## gaseous Ta(allyl)Cl4
PBE0-D3(BJ) results
d_min(Ta-C), central atom to ligand: 2.206 Å
longest Ta–C distance from central atom to ligand: 2.765 Å
d_min(Ta-Cl), central atom to ligand: 2.271 Å
longest Ta–Cl distance from central atom to ligand: 2.326 Å
q_IAO of the central Ta: 1.34 e
net Bader charge on the Ta center: 2.52 e